First-principles data

Crystal  Symmetry  System  Method  Remark  Result
(V_N + 2F) defect near the interface of HfO2 with the GaN(0001) substrate  -  Ga-face GaN(0001)/HfO2, interface no. 1, 1.5 Å on the GaN side  HSE06  one site in one model; not checked against measurements  binding energy (positive if bound) relative to 2 free F atoms (charge 0 before and after) 9.14 eV; binding energy (positive if bound) relative to 2 free F atoms (charge -1 before and after) 8.91 eV
adsorbed CH3CHOH on Ru(0001) with preadsorbed PF3 at 2.9 per nm²  -  supercell area of 1.02 nm²  rev-vdW-DF2  -  O-H bond length within the adsorbate 0.98 Å
RuAl(110)/SiO2(0001) coincidence interface (α-quartz, O-terminated), P on Ru site  -  most stable site, solute coverage 1 atom per 1.26 nm², 10:6 coincidence cell, 0° rotation, SiO2 strained 1.1% and -1%  r²SCAN  an idealized interface, with no sites tried inside the SiO2; the partner has distorted; may not be fully relaxed; the host has moments that may be an artifact; the interface was relaxed in a higher electronic state  shortest P-Ru distance from the solute 2.30 Å; shortest P-Al distance from the solute 2.92 Å; Bader charge of the P solute -0.20 e; Voronoi volume of the P solute 13.0 Å³
In-Ga-O in the amorphous phase (In:Ga at. ratio 1:2)  -  O atom (neighbours Ga at 1.91 Å (which has 4 O), Ga at 1.92 Å (5 O), In at 2.18 Å (6 O); 3.41 Å from the defect) at an O vacancy (charge +2; the missing O was bonded to 4 In; nearest metals In at 2.0 Å, In at 2.2 Å, In at 2.5 Å, Ga at 3.2 Å and In at 3.5 Å), 1 eV broadening applied, energy calibrant: measured ZnO peak  r2SCAN with a full core hole  not checked against measurements; a learned potential made the glass; includes a lasting rearrangement of the glass  peak cross-section of the O K-edge absorption (1st of 2 peaks) 1.16 Mb; peak cross-section of the O K-edge absorption (2nd of 2 peaks) 0.36 Mb
amorphous HfO2 bearing 6.7 fluorine atoms per square nanometer  -  Ru atom (bonded to 10 C, and to Hf of the surface) of intact adsorbed RuCp2, θ = 0.84 nm⁻²  r2SCAN ΔSCF on r2SCAN+rVV10 geometries  its lab check passed, but had no case like this; one small patch, and a learned potential made the glass; the surface is metastable, as it has a lower form; its calibration, in a metal, may not carry over; less sure for a transition metal in a compound  core-level Ru 3d5/2 binding energy (from the vacuum level of the adsorbate-free surface, calibrated to one measured line) 286.30 eV
alpha-Al2O3  R-3c, rhombohedral  Hf_Al–Hf_Al, global-minimum configuration found for each charge state  DD-r2SCAN  the spin is unsure; not checked against measurements  transition level above valence band (0/-1) 8.28 eV; pressure coefficient of the transition level's height above the valence band (0/-1) 13 meV/GPa; pressure coefficient of the transition level's depth below the conduction band (0/-1) 37 meV/GPa
added Ir atom in a-La2Hf2O7  -  -1 charge state, Fermi level at the middle of the gap, averaged over supercells using the most stable site in each  PBEsol on r2SCAN geometries  not checked against measurements; a learned potential made the glass  solution energy (against bulk Ir) 3.16 eV; solution energy (against a free Ir atom) -5.21 eV
Ir(111) with a quarter monolayer of O adsorbed at fcc hollows in a (2×2) pattern  -  C atom (bonded to O and Co; one of 4 alike) of intact adsorbed dicobalt hexacarbonyl tert-butylacetylene, θ = 0.98 nm⁻²  r2SCAN ΔSCF on r2SCAN+rVV10 geometries  not checked against measurements; at best metastable, as a reacted form is lower  initial-state part of the C 1s shift (relative to C bonded to O and Co in gaseous CCTBA, a mean over 6 such atoms, after adding the adsorbate-free surface's work function) 1.02 eV
decomposition of adsorbed WOF4 to adsorbed WOF3 and adsorbed F on silicon-terminated tetragonal WSi2(112) with 14.5 preadsorbed fluorine atoms per square nanometer  -  supercell area of 1.24 nm²  r2SCAN+rVV10//rev-vdW-DF2  the same calculation in rev-vdW-DF2 missed its lab check on clean surfaces' barriers; the layer has a lower arrangement that the search missed; the surface itself rearranges; the layer rearranges into a higher form than its reference, and a lower one may exist; may include a further rebuilding of the surface; it binds differently on the clean surface; the clean surface's value is doubtful  energy of the transition state less that on the clean surface, both relative to the gas 2.18 eV
SiO2 film on a relaxed Si0.25Ge0.75(001) substrate  -  Ge atom (bonded to 2 Si at 2.38 to 2.43 Å and 1 Ge at 2.45 Å; 0.0 Å from the defect's centre; 1.4 Å into the Si0.25Ge0.75 from the interface) at a Ge dangling bond (backed by two Si and one Ge) (charge 0; spin moment 1 μB; 1.4 Å into the Si0.25Ge0.75 from the interface) in a stack  HSE06  one small model of the interface; the alloy is an ordered stand-in  intrinsic-atomic-orbital (IAO) charge of Ge (ground state) -0.05 e
SiH2I–I bond-breaking step SiH2I2* → SiH2I* + I* on Si-terminated t-MoSi2(112) with 1.8 C6H6 nm⁻² preadsorbed  -  supercell area of 1.65 nm²  rev-vdW-DF2  this method missed its lab check on clean surfaces' barriers; the clean surface's cell may differ in width  energy of the transition state less that on the clean surface, both relative to the gas 0.09 eV
a free-standing (111) film of 5 cation layers cut from polar orthorhombic (Pca21) ZrO2  -  polar axis c, with 1 × (3 O replaced by 2 N) on each face per 46 Å² cell  r2SCAN+rVV10  not checked against measurements  vacuum level at the polarization's positive face minus that at its negative face -1.06 eV; change in ionisation energy from the bare film (from the bulk band edge, mean of both faces) -0.93 eV
clean (010) facet of β-Ga2O3  -  ligand transfer O* + TiF4 → O-TiF3* + F*, which hands F to a top Ga atom (originally bonded to 3 O), 1.37 nm² supercell  r2SCAN+rVV10  the saddle may be that of another motion; the surface is metastable, as it has a lower form  F-Ga distance at the transition state (a bond that the reaction forms) 1.79 Å; Ti-O distance at the transition state (a bond that the reaction forms) 1.84 Å; Ti-F distance at the transition state (a bond that the reaction breaks) 2.59 Å; lower bound on the transition state's imaginary frequency 73 cm-1
Ga-Zn-O in the amorphous phase (Ga:Zn at. ratio 1:1)  -  O atom (bonded to 2 Ga and 1 Zn; 2.90 Å from the defect) at interstitial H (charge -1; as H on metal; nearest metals Ga at 1.6 Å, Ga at 2.5 Å, Zn at 2.7 Å, Ga at 2.8 Å and Zn at 3.0 Å)  r²SCAN  such values missed their lab check; a learned potential made the glass; usually not the lowest form at this charge; includes a lasting rearrangement of the glass  quadrupole coupling C_Q of ¹⁷O 5.11 MHz; field-gradient asymmetry η 0.55
cleavage of the Sc–N bond by aqueous HF2⁻ in the ScF2(H2O)-NHSc(OH)2(H2O) cluster model of ScN  -  3 additional explicit water molecules, 1 M etchant, pathway in which the metal first binds the incoming group  ωB97M-V/SMD//B3LYP-D4  this method missed its lab check; the metal has fewer neighbors than in many solids, so may react far more easily than its film; the metal may hold too few waters; ωB97M-V's barriers on metals are below measured ones; forms with a further bridge, which can be much lower, were left out  Gibbs energy barrier at 25 °C (largest rise from the reactants or any minimum reached first) 47.4 kJ/mol; log10 of the Eyring rate per bond in s⁻¹ (25 °C, 1 mol/L of etchant) 4.5
pristine (111) facet of Au  -  ordered monolayer of the phosphonic acid C11H25O3P (R-PO(OH)2 → RPO3H* + ½ H2, R = undecyl)  r2SCAN+rVV10 on rev-vdW-DF2 geometries  not checked against measurements; without the herringbone reconstruction; a small difference, which magnifies errors  reaction energy per added molecule (on going from 3.43 to 3.92 per nm², negative if favourable) -1.5 eV; reaction energy per added molecule (on going from 3.92 to 4.58 per nm², negative if favourable) -2.0 eV
reactant complex of the gas-phase abstraction Ti(N(CH3)2)2Cl2 + SiH3 → Ti(N(CH3)2)2Cl + SiH3Cl  -  spin-1/2 state  ωB97X-D3(BJ)  -  Ti-Cl distance (bond that the reaction breaks) 2.26 Å; Ti-Cl Mayer bond order (bond that the reaction breaks) 1.02; Si-Cl distance (bond that the reaction forms) 3.25 Å; Si-Cl Mayer bond order (bond that the reaction forms) 0.04
Mo2C  Pbcn  N migration by the interstitial mechanism, at rest N takes a site of C and pushes that atom out  PBEsol on rescaled r2SCAN geometries  not checked against measurements; the lowest interstitial has a host atom off its site, which may take a high barrier to reach; in the undisturbed crystal it would dissolve less, bind to vacancies more strongly and perhaps move faster; reaching this path from the most stable site may cost more  migration barrier for diffusion along [001] (without zero-point energy) 1.72 eV; migration barrier for diffusion along [001] (with zero-point energy from r2SCAN) 1.70 eV
Pd at an Zr site in a-ZrB2  -  averaged over sites  RPBE on r2SCAN geometries  not checked against measurements; a learned potential made the glass; some hops differ from the host atom's; some hops end in hardly any well; sites were chosen for an easy hop of the host's atom  activation energy of the vacancy hop relative to Zr's own (barrier difference less binding) -0.88 eV
a single Pt adatom on monolayer WSe2 under 3% of biaxial tension  -  -  HSE06+D3(BJ)//r2SCAN+rVV10  the same calculation in r2SCAN+rVV10 missed its lab check on metal adatoms  adsorption energy from the free atom (negative if bound) -2.930 eV
bare Cu2O(111)  -  reaction Si2Cl6 → SiCl3* + SiCl3* (dissociative adsorption; SiCl3 = trichlorosilyl), cell area 1.24 nm²  r2SCAN+rVV10  other bonds change too  highest occupied level of the slab (after the step, with any gaseous product gone, relative to vacuum) -5.33 eV; lowest unoccupied level of the slab (after the step, with any gaseous product gone, relative to vacuum) -4.94 eV; change in the cell's outward dipole (after the step, with any gaseous product gone, from the surface before the step) -0.14 e Å
(10-14) surface of MgCl2  -  reaction Mg* + 2 Cl* + 2 H2O(g) → Mg vacancy + Mg(OH)2(g) + 2 HCl(g) at a top Mg atom (originally bonded to 5 Cl), 1.56 nm² supercell  ωB97M-V//r2SCAN+rVV10  r2SCAN+rVV10 missed its lab check on which materials etch  overall reaction energy per atom removed 5.13 eV
W(C6H6)2 on W(110)  -  -  optB88-vdW//rev-vdW-DF2  the same calculation in rev-vdW-DF2 missed its lab check on binding energies  harmonic free energy of adsorption at 10 Pa (300 °C) -0.30 eV; harmonic free energy of adsorption at 10 Pa (400 °C) -0.05 eV
amorphous In-Ga-Zn oxide (In:Ga:Zn = 3:2:1)  -  O atom (bonded to 2 In, 1 Ga and 1 Zn at 1.96 to 2.34 Å), defect-free, quenched sample 6  LAK on r2SCAN geometries  such values missed their lab check; a learned potential made the glass; the sign means little, as η is near 1  quadrupole coupling C_Q of ¹⁷O 2.40 MHz
hydroxylated (101) face of α-cristobalite SiO2 with 4.9 OH nm⁻² present as single silanols  -  band of the bend of OH bonded to Si (the higher in wavenumber of 2 such; one mode per cell) at the reacting site before the step O-Ru(C5H5)* + HCOOH → O-Ru(O2CH)* + CpH (earlier: RuCp2 binds at O-H and loses Cp as CpH), 1.6 nm² surface cell  GGA-PBEsol  not checked against measurements  infrared intensity (per cell, field normal to the surface) 38 km/mol
polar orthorhombic Hf0.5Zr0.5O2 with Ce substituting for 12.5% of the cations  -  (111) film, -2% biaxial strain, Hf14Zr14Ce4O64 SQS cell, homogeneous polarization switching via Pbcm with O crossing the cation planes  LDA  not checked against measurements  switching barrier 136.2 meV per formula unit; energy of the reversed state relative to the start, with the dopants left in place 9.1 meV per formula unit; spontaneous polarization (half the charge switched along c) 70.7 μC/cm²
TeO2 with an amorphous structure  -  reaction Te-O + H2O → Te-OH + H-O of one molecule with one Te-O bond, empty glass, r(Te–O) = 1.88 Å, one bond chosen for a low product energy, attacked TeO_3, leaving OTe_2, angle to the bond 129°  r2SCAN+rVV10  a learned potential made the glass  Bader charge of the attacked Te 2.35 e; Bader charge of the leaving O -1.15 e
amorphous In-Ga-Zn-O (In:Ga:Zn = 2:3:1)  -  In atom (bonded to 6 O; 2.67 Å from the defect) at an O vacancy holding two H (charge +2; as one H on metal and a hydroxyl; the missing O was bonded to 1 In, 2 Ga and 1 Zn; nearest metals Ga at 1.8 Å, Ga at 2.3 Å, In at 2.4 Å, Zn at 2.8 Å and Ga at 3.4 Å)  HSE06 on r2SCAN geometries  such values missed their lab check, which had only other elements; a learned potential made the glass  quadrupole coupling C_Q of ¹¹⁵In 256 MHz
Nb  Im-3m  free-standing 3.99 nm thick (110) film, 17 atomic layers, 300 K, current along [1-1-1]  RPBE on rescaled r2SCAN geometries  not checked against measurements; a lower magnetic state may have been missed  ballistic conductance per width (Fermi level shifted by -0.2 eV) 82.3 G₀/nm; ballistic conductance per width (Fermi level shifted by -0.1 eV) 81.6 G₀/nm; ballistic conductance per width (Fermi level shifted by +0.1 eV) 71.8 G₀/nm; ballistic conductance per width (Fermi level shifted by +0.2 eV) 66.6 G₀/nm
cubic BN (F-43m) with Zn on 6.25% of the B sites (5.3×10²¹ cm⁻³)  -  periodic array of neutral dopants, at the undoped r2SCAN lattice, no spin-orbit coupling  TASK on r2SCAN geometries  not checked against measurements; its carriers are neither clearly free nor bound; the valence band edge is ill-defined  shift on doping of the lowest level into which the valence band edge splits -0.999 eV; spectral weight of the lowest level into which the valence band edge splits 29 %; shift on doping of the second-lowest level into which the valence band edge splits 0.524 eV; spectral weight of the second-lowest level into which the valence band edge splits 62 %
AlN  -  V_Al, net charge -3 e  PBEsol (partly with r2SCAN force constants) + T-matrix  not checked against measurements; the defect's scattering is probably a little low; a charged defect's resonance can depend on the cell's size; a lower structure may have been missed; this charge state may not be the stable one; rough, as a distortion around the defect is nearly unstable  lowest resonant phonon-scattering frequency (sharp or broad, from the scattering phase shifts) 2.6 THz
step in which adsorbed MoO2Br2 and adsorbed SiCl3 react to give adsorbed MoO2Br and adsorbed SiBrCl3 on Si-terminated Mo5Si3(110)  -  -  rev-vdW-DF2  this method missed its lab check; only an estimate, as no saddle converged  activation barrier from the separately adsorbed reactants 1.41 eV